Calculated properties

Formula  Symmetry  System  Functional  Result
Mg3Si2B14  Pm  -  HSE06  theoretical least direct gap 0.95 eV
Nb$_{2}$Ru$_{3}$Ge$_{2}$  R3m  -  r²SCAN  volume 15.8 Å³/atom
La$_{3}$RuPt$_{2}$In$_{3}$  P$\bar{6}$  -  r²SCAN  net magnetic moment 0.00 μB/atom
Y$_{5}$SiSe$_{4}$  Immm  (010) facet  r²SCAN  surface energy 0.64 J/m2